At the PBEsol level, DyLaNi2C4 (Amm2, #38) (+2.4% biaxial strain parallel to (001), zero out-of-plane strain) shows a mean nearest-neighbour distance of 1.853 Å, a shortest bond length from Ni to its first coordination sphere of 1.963 Å and a longest Ni–neighbour distance in the first coordination sphere of 2.001 Å.

At the LDA level, Sn3SSe5 (P3m1, #156) (remark: doubtful: it includes the strain energy of another functional's geometry) shows a ΔH_f of -0.35 eV atom⁻¹.

At the PBEsol level, ordered Cd0.5Zn0.5S (P3m1, #156) (uniaxial strain ∥ [11-20]: +1%) shows a calculated band gap E_g of 1.16 eV.

According to PBE+U, Ca2Fe2SiO7 (P21, #4) has a net spin moment of 0.00 μB/atom.